{"compound": "clean Ir(111) surface", "system": "surface Ir atom (bonded to 9 Ir, and to N and Ta of the adsorbate; 0.2 Å above the adsorbate-free surface's top heavy atom) beside intact adsorbed Ta(NMe2)5, adsorbed at an areal density of 0.98/nm²", "method": "RPBE ΔSCF on r2SCAN+rVV10 geometries", "remark": "its lab check passed, but had no case like this; partly dissociated, with a bond stretched by over 18%", "Ir 4f7/2 binding energy (referenced to the Fermi level, calibrated to one measured line) [eV]": 60.66, "Ir 4f7/2 CLS relative to the substrate component [eV]": -0.14}
{"compound": "α-cristobalite SiO2(101) with 4.9 single silanols per nm²", "system": "reaction In-O-H* + Hf(NMe2)4 → In-O-Hf(NMe2)3* + HNMe2 (next cycle's ligand exchange; following O-H* + InMe3 → O-InMe2* + CH4 and then O-InMe2* + H2O → O-InMe(OH)* + CH4 and then O-InMe(OH)* + H2O → O-In(OH)2* + CH4; the grafted In is bonded to one O and one OH of the surface), 1.63 nm² cell", "method": "transition-state theory on r2SCAN+rVV10", "remark": "this method missed its lab check on barriers; a barrierless path may exist; a lower path may exist; the products lie above the transition state", "log10(k/s⁻¹) from the adsorbed state at 100 °C": 7.1, "log10(k/s⁻¹) from the adsorbed state at 200 °C": 8.2, "log10(k/s⁻¹) from the adsorbed state at 300 °C": 8.9, "log10(k/s⁻¹) from the adsorbed state at 400 °C": 9.4}
{"compound": "a 3-atom Ag cluster on bare θ-TaN(0001), ending in Ta", "system": "unreacted with the surface", "method": "PBEsol", "remark": "the same calculation in r2SCAN+rVV10 missed its lab check; the heaped form may be barely stable, or a saddle", "energy of the heaped or upright form less the flat-lying form [eV]": 1.64}
{"compound": "Ge (Fd-3m) with Te on 3.12% of the Ge sites (1.4×10²¹ cm⁻³)", "system": "periodic array of neutral dopants, at the undoped r2SCAN lattice, no spin-orbit coupling, conduction band edge taken at L", "method": "HSE06 on r2SCAN geometries", "remark": "not checked against measurements", "shift of the valence band maximum on doping, referenced to the host atomic cores [eV]": -0.176, "remaining spectral weight at the top of the valence band [%]": 95, "proportion of the VBM wavefunction residing on Te [%]": 4.6, "conduction-band shift ΔEc relative to the undoped crystal, aligned at the host cores [eV]": -0.192, "spectral weight retained by the conduction band edge [%]": 97, "proportion of the CBM wavefunction residing on Te [%]": 3.7}
{"compound": "short-circuited Pt(111)/wurtzite Al₀.₆₇Sc₀.₃₃N(0001)/Pt(111) capacitor", "system": "8 cation planes thick, ordered alloy with zigzag chains of the rarer cation, fcc Pt strained to fit the film, abrupt single-domain model, with 1/3 N removed and 1/3 O added for each outermost cation at its top interface, at the top electrode", "method": "r2SCAN+rVV10", "remark": "this method missed its lab check; includes any change in the interface's bonding", "change in electron Schottky barrier height on polarization reversal (P away from minus toward the electrode) [eV]": 0.55, "Φn(P away from electrode) − Φn(P toward electrode), scaled to a thick film [eV]": 0.55, "effective screening length [angstrom]": 0.023}
{"compound": "clean Co(0001) surface", "system": "reaction Ru(EtCp)(NC4H4) → C11H12NRu* + H* (by C-H scission; Ru(EtCp)(NC4H4) = (ethylcyclopentadienyl)(pyrrolyl)ruthenium), A = 0.84 nm² per cell", "method": "r2SCAN+rVV10", "remark": "this method missed its lab check on barriers; a higher saddle may lie on the way; crowded by its periodic images; the adsorbed molecule has a nearly broken bond", "activation barrier from the adsorbed state [eV]": 1.29}
{"compound": "gas-phase ion-pair process e⁻ + Sb(OH)₂ → Sb(OH)⁺ + OH⁻ + e⁻", "method": "B2GP-PLYP-D3(BJ)//ωB97X-D3(BJ)", "remark": "not checked against measurements", "0 K thermochemical threshold energy [eV]": 9.56}
{"compound": "amorphous TiO₂ surface with an OH density of 4.1 nm⁻²", "system": "aniline adsorbed, A = 1.46 nm² per cell", "method": "r2SCAN+rVV10", "remark": "one patch of a glass that a learned potential made", "nearest-neighbor distance from the molecule's N to surface Ti [angstrom]": 2.33, "net Bader charge of the adsorbed molecule [e]": 0.12}
{"compound": "orthorhombic Hf₀.₅Zr₀.₅O₂ sandwiched between two TiN(111) electrodes with 5.6 extra O/nm²", "system": "Ti atom (bonded to 3 N at 2.08 to 2.23 Å, 1 C at 2.09 Å and 2 O at 2.18 to 2.19 Å; bonded to the added C; in the electrode's outer plane that the polarization points away from) at C on O's site (1.4 Å outside the electrode's outer plane that the polarization points away from) in a stack", "method": "PBEsol ΔSCF on r2SCAN geometries", "remark": "atoms' shifts narrowly missed their lab check; one small model of the interface; the oxide has a head-to-head domain wall", "Ti 2p3/2 binding energy relative to the Fermi level, calibrated to one measured line [eV]": 455.48, "Ti 2p core-level shift relative to the mean binding energy inside the defect-free electrode [eV]": -0.11, "initial-state Ti 2p CLS vs. the mean electrode-interior line without the defect [eV]": -0.05, "core-hole relaxation part of the Ti 2p chemical shift with respect to the average line inside the electrode in the pristine structure [eV]": -0.06}
{"compound": "monoclinic HfO₂", "space_group": "P2₁/c", "system": "nickel in an interstitial position (Niᵢ), charge +3, spin 1/2, about C1 symmetry, nucleus: Ni with 4 O at 1.83 Å and 2 Hf at 2.56 to 2.61 Å, part of the defect and with the most spin", "method": "r2SCAN on HSE06 geometries", "remark": "transition-metal guests' couplings missed their lab check; much of the isotropic part may be the PAW potential's error; the orbital term is left out, and may be large", "isotropic ⁶¹Ni hyperfine interaction [MHz]": -127}
{"compound": "rutile GeO₂", "space_group": "P4₂/mnm", "system": "germanium-site vacancy (V_Ge), charge 0, spin 1, about Cs symmetry, nucleus: O with 1 O at 1.23 Å and 2 Ge at 2.13 to 2.17 Å, 1.23 Å from the atom with the most spin", "method": "r2SCAN on HSE06 geometries", "remark": "a lower, rearranged state exists; the state is in doubt; the ground state is unsure; in a test radical the isotropic part was over 25% off the all-electron value", "isotropic hyperfine interaction with the oxygen-17 nucleus [MHz]": -28.6, "anisotropic ¹⁷O hyperfine coupling constant b (A∥ = a + 2b) [MHz]": 22.1}
{"compound": "aqueous cleavage of the Zn-O bond of Zn(OH)(H2O)2-OSn(OH)3 (a cluster model of an oxide of In, Ga, Zn or Sn, such as IGZO or ITO) by oxalic acid", "system": "with 3 extra explicit water molecules and 1 M etchant, route where the new group first attaches to the metal", "method": "LC-ωPBE-D3(BJ)/SMD//B3LYP-D4", "remark": "this method missed its lab check; the vibrations don't confirm a saddle; the metal has fewer neighbors than in many solids, so may react far more easily than its film; the metal may hold too few waters; ωB97M-V's barriers on metals are below measured ones; forms with a further bridge, which can be much lower, were left out", "Gibbs free energy barrier at 25 °C (largest rise from the reactants or any preceding minimum) [kJ/mol]": 40.7, "log10 of the per-bond transition state theory rate in s⁻¹ at 25 °C in 1 M etchant": 5.7}
{"compound": "Si adlayer on δ-Ni₂Si (100) with Ni termination, indexed with b < a < c", "system": "in-plane cell area 1.05 nm²", "method": "rev-vdW-DF2", "work function Φ at 1.0 nm⁻² [eV]": 5.02, "layer-averaged Bader charge of the adsorbates at a surface density of 1.0 nm⁻² [e]": 0.18, "work function Φ at 3.8 nm⁻² [eV]": 5.05, "layer-averaged Bader charge of the adsorbates at a surface density of 3.8 nm⁻² [e]": 0.22, "work function Φ at 7.6 nm⁻² [eV]": 4.84, "layer-averaged Bader charge of the adsorbates at a surface density of 7.6 nm⁻² [e]": 0.27}
{"compound": "2H-WS2", "space_group": "P63/mmc", "system": "interstitial As", "method": "r2SCAN+rVV10", "remark": "this charge state isn't settled", "nearest-neighbor As-S distance (charge state +1) [angstrom]": 2.48}
{"compound": "gas-phase reaction MgCp(SiMe3) → MgCp + SiMe3", "method": "ωB97M-V//PBE0-D3(BJ)", "remark": "not checked against measurements", "BDE at 298 K [kJ/mol]": 252.4, "ΔG (298 K, 1 bar) [kJ/mol]": 210, "ΔG (500 K, 1 bar) [kJ/mol]": 179, "ΔG (700 K, 1 bar) [kJ/mol]": 148}
{"compound": "diamond cubic Si", "space_group": "Fd-3m", "system": "In on Si's site next to interstitial O, charge +1, Cs symmetry", "method": "PBEsol at r2SCAN's lattice", "remark": "the structure may be metastable in r2SCAN", "⟨d(O–Si)⟩ (defect O, 2 neighbors, 64-site cell, 1 k-point) [angstrom]": 1.668}
{"compound": "amorphous In-Ga-O with In:Ga = 1:5", "system": "Ga atom (bonded to 5 O; 3.42 Å from the defect) at an O vacancy holding two H (charge +2; as one H on metal and a hydroxyl; the missing O was bonded to 3 Ga; nearest metals Ga at 2.0 Å, Ga at 2.2 Å, Ga at 2.6 Å, Ga at 3.2 Å and Ga at 3.4 Å)", "method": "LAK on r2SCAN geometries", "remark": "such values missed their lab check; a learned potential made the glass", "⁷¹Ga NMR quadrupolar coupling parameter C_Q [MHz]": 10.9}
{"compound": "defect complex V_O + 2 H near the heterointerface of an amorphous Al₂O₃ film on amorphous InGaZn₄O₇", "system": "5.2 Å into the a-Al₂O₃ from interface 1", "method": "HISS", "remark": "one site in one model; a nearby site is lower; a lower state of another sort isn't counted; includes a wider rearrangement of the stack; a lower structure may be missing; the passivant doesn't stay bonded at the defect; an unsure charge correction; not checked against measurements", "total energy gain from adding 2 free H atoms, with the Fermi level at the top of the valence band of amorphous InGaZn₄O₇ [eV]": 10.55, "passivation energy gain relative to 2 free H atoms (positive = bound), for a midgap Fermi level in a-InGaZn₄O₇ [eV]": 7.16}
{"compound": "single Na atom on suspended h-BN monolayer containing one Stone-Wales (5-7-7-5) defect", "system": "adsorption from the upper side, relaxed", "method": "r2SCAN+rVV10", "remark": "the atom heals the defect", "QB(Na) [e]": 0.11, "Hirshfeld magnetic moment of Na [Bohr magnetons]": 0.83, "net spin magnetization [Bohr magnetons]": 1, "closest Na–N distance [angstrom]": 3.63, "closest Na–B distance [angstrom]": 3.86}
{"compound": "gas-phase dissociative electron attachment e⁻ + SbMe2(iPr) → SbMe2 + iPr⁻", "method": "CCSD(T)//ωB97X-D3(BJ)", "remark": "not checked against measurements", "0 K thermochemical threshold energy [eV]": 2.51}
{"compound": "amorphous In-Zn oxide (In:Zn = 1:1)", "system": "O atom (neighbours In at 2.12 Å (which has 5 O), In at 2.24 Å (6 O), In at 2.26 Å (5 O), In at 2.30 Å (6 O); 6.18 Å from the defect) at an O vacancy holding one H (charge 0; as H on metal; the missing O was bonded to 2 In and 2 Zn; nearest metals In at 2.0 Å, Zn at 2.1 Å, In at 2.2 Å, Zn at 2.3 Å and Zn at 3.0 Å)", "method": "HSE06 on r2SCAN geometries", "remark": "not checked against measurements; a learned potential made the glass; it may ionize in a larger cell; this form is never the stable one in HSE06", "¹⁷O isotropic hyperfine coupling constant [MHz]": -58.5, "smallest-magnitude principal value of the ¹⁷O hyperfine tensor [MHz]": -45.8, "principal ¹⁷O HFCC (middle in magnitude) [MHz]": -46.5, "¹⁷O hyperfine tensor eigenvalue of greatest magnitude [MHz]": -83.2}
{"compound": "YAG (Y₃Al₅O₁₂)", "space_group": "Ia3̄d", "system": "silicon replacing yttrium (Si_Y)", "method": "r²SCAN", "nearest-neighbor Si-O distance (charge state +1) [angstrom]": 1.72, "Si displacement from the ideal lattice site, charge state +1 [angstrom]": 0.87, "nearest-neighbor Si-O distance (charge state 0) [angstrom]": 1.73, "Si displacement from the ideal lattice site, charge state 0 [angstrom]": 0.80, "nearest-neighbor Si-O distance (charge state -1) [angstrom]": 1.90, "Si displacement from the ideal lattice site, charge state -1 [angstrom]": 0.61}
{"compound": "amorphous mixed oxide of indium, gallium and zinc in the atomic proportions 3:2:1", "system": "In atom (neighbours O at 2.04, 2.09, 2.20, 2.21 and 2.27 Å; nearest metal Ga at 3.01 Å; 4.7 Å from the defect) at interstitial H (charge 0; as H on metal; nearest metals Zn at 1.7 Å, Ga at 2.5 Å, In at 2.8 Å, Ga at 2.9 Å and In at 2.9 Å)", "method": "LAK on r2SCAN geometries", "remark": "a learned potential made the glass; this form is never the stable one in HSE06", "atomic s spin population ρs in the PAW sphere [electrons]": 0.001, "on-site p spin magnetisation within the PAW radius [electrons]": 0.002, "d-projected spin population within the atomic PAW sphere [electrons]": 0.001}
{"compound": "the Σ13 (320)[001] symmetric tilt grain boundary in CsCl-type RuAl", "method": "r2SCAN + Landauer transport", "remark": "this method missed its lab check on pure metals' clean boundaries; may depend on the cell's size", "spin-up specific resistance [fΩ m²]": 2.18, "spin-down specific resistance [fΩ m²]": 2.05}